rhombohedral perovskite LaAlO₃, Ga hopping between interstitial positions, path: the lowest for long-range travel along one line, charge +3 / HSE (remark: not checked against measurements) / migration barrier: 0.49 eV
MoC [P6̄m2], Ir hopping between interstitial positions / PBEsol on r2SCAN geometries (remark: not checked against measurements) / migration barrier (within the (001) plane): 1.27 eV / upper bound on the migration barrier (in all three dimensions): 3.35 eV / solution energy at the highest saddle (against bulk Ir): 10.84 eV / energy of the true interstitial above the lowest form, where it takes a host atom's site: 0.44 eV / migration barrier as a true interstitial, never resting on a host atom's site: 4.76 eV
RuAl [Pm-3m], In migration by the vacancy mechanism, on Al's site, paired with a vacancy of Al / RPBE on r2SCAN geometries (remark: not checked against measurements; a structure wasn't relaxed in its final electronic state; an upper bound; activation energies built on it missed their lab check) / migration barrier (in all three dimensions): 3.17 eV / top of the highest hop in which the guest moves (above the lowest guest-vacancy pair): 3.01 eV
NbAl₃ [I4/mmm], vacancy-assisted Cd migration, substitutional on the Al site, paired with V_Al / optB86b-vdW on r2SCAN geometries (remark: not checked against measurements; activation energies built on it missed their lab check) / migration barrier (within the (001) plane): 0.88 eV / upper bound on the migration barrier (in all three dimensions): 1.26 eV / top of the highest hop in which the guest moves (above the lowest guest-vacancy pair): 0.88 eV
Al3Ir [P63/mmc], Ir vacancy / GGA-PBEsol (remark: the same calculation in r2SCAN missed its lab check on diffusion in compounds; a lower path may exist; may depend on the cell's size; may not be converged with the cell's size; the crystal distorts easily, so it may depend on the cell) / migration barrier (in the basal plane): 2.91 eV / saddle-point energy relative to the unreconstructed defect (in the basal plane): 2.81 eV / migration barrier (along c): 2.92 eV / migration barrier counted from the lowest metastable state on its path (along c): 2.92 eV / saddle-point energy relative to the unreconstructed defect (along c): 2.81 eV
VN [P6̄m2], vacancy-assisted In migration, In substituting for N together with an N vacancy as the initial state, whose lowest-energy solute-vacancy complex places In on an V site / RPBE on r2SCAN geometries (remark: not checked against measurements; a structure wasn't relaxed in its final electronic state; an upper bound; activation energies built on it missed their lab check) / migration barrier (within the (001) plane): 3.40 eV / upper bound on the migration barrier (in all three dimensions): 3.68 eV / top of the highest hop in which the guest moves (above the lowest guest-vacancy pair): 1.89 eV
diffusion of the pair of substitutional Al and a vacancy on Ni sites along the (110) twin boundary in MnP-type NiSi / r²SCAN (remark: not checked against measurements; a path might leave an antisite behind) / migration barrier (along [001]): 2.18 eV / migration barrier (along [1-10]): 2.18 eV / migration barrier in the easiest direction minus the bulk's: -0.05 eV / migration barrier in the easiest direction minus the bulk's, plus the segregation energy: -1.09 eV
RhAl [Pm3̄m], vacancy-assisted Pt migration, substitutional on the Rh site, paired with V_Rh / optB86b-vdW on r2SCAN geometries (remark: not checked against measurements; an upper bound; activation energies built on it missed their lab check) / migration barrier (in all three dimensions): 3.45 eV / top of the highest hop in which the guest moves (above the lowest guest-vacancy pair): 3.26 eV
NbB₂ [P6/mmm], Mo hopping between interstitial positions / HSE06 on r2SCAN geometries (remark: not checked against measurements; a hybrid on so coarse a k-mesh is unreliable in a metal) / migration barrier (within the (001) plane): 2.40 eV
Ni2Al3 [P-3m1], Mg migration by the vacancy mechanism, on Al's site, paired with a vacancy of Al / PBEsol on r2SCAN geometries (remark: not checked against measurements; an upper bound; activation energies built on it missed their lab check) / migration barrier (within the (001) plane): 1.00 eV / upper bound on the migration barrier (in all three dimensions): 1.38 eV / top of the highest hop in which the guest moves (above the lowest guest-vacancy pair): 0.34 eV
RuSi [Pm3̄m], vacancy-assisted Ni migration, substitutional on the Ru site, paired with V_Ru / r²SCAN (remark: not checked against measurements; an upper bound; activation energies built on it missed their lab check) / migration barrier (in all three dimensions): 3.70 eV / top of the highest hop in which the guest moves (above the lowest guest-vacancy pair): 2.20 eV
HfB₂ [P6/mmm], vacancy-assisted Be migration, substitutional on the Hf site, paired with V_Hf / RPBE on r2SCAN geometries (remark: not checked against measurements; activation energies built on it missed their lab check) / migration barrier (within the (001) plane): 4.66 eV / top of the highest hop in which the guest moves (above the lowest guest-vacancy pair): 4.66 eV
TaN [P-62m], Na migration by the interstitial mechanism / PBEsol on r2SCAN geometries (remark: not checked against measurements) / migration barrier (within the (001) plane): 1.60 eV / migration barrier (in all three dimensions): 1.60 eV
ZrSi₂ [Cmcm], vacancy-assisted Cd migration, substitutional on the Si site, bound to V_Si, lattice parameters c < a < b / r²SCAN (remark: not checked against measurements; activation energies built on it missed their lab check) / migration barrier (within the (010) plane): 1.27 eV / upper bound on the migration barrier (in all three dimensions): 2.44 eV / top of the highest hop in which the guest moves (above the lowest guest-vacancy pair): 0.73 eV
RuTi [Pm3̄m], vacancy-assisted Be migration, substitutional on the Ru site, paired with V_Ru / PBEsol on r2SCAN geometries (remark: not checked against measurements; a structure wasn't relaxed in its final electronic state; an upper bound; activation energies built on it missed their lab check) / migration barrier (in all three dimensions): 3.92 eV
NbC [Fm3̄m], vacancy-assisted Na migration, substitutional on the Nb site, paired with V_Nb / PBEsol on r2SCAN geometries (remark: not checked against measurements; the ideal crystal is unstable in this method; an upper bound; activation energies built on it missed their lab check) / migration barrier (in all three dimensions): 4.30 eV / top of the highest hop in which the guest moves (above the lowest guest-vacancy pair): 2.81 eV